Crystal & Case & Method & Remark & Estimated outward kinetic energy Ek retained by SiH₃ after ejection by a recoil of 3.858 eV [eV] & Estimated outward kinetic energy Ek retained by SiH₃ after ejection by a recoil of 4.417 eV [eV] \\
\hline
initially bare Si(100), with buckled dimers (p(2×2)), then modified (added H: 13.5 per nm²) & recoil ejection of SiH3 from the surface, kick along the outward normal to the group SiH3 as a whole, which has 1 Si-Si bond to the surface and whose Si lies 0.90 Å below the highest atom, 1.18 nm² cell at 0 K & r2SCAN molecular dynamics & not checked against measurements & 0.12 & 0.85 \\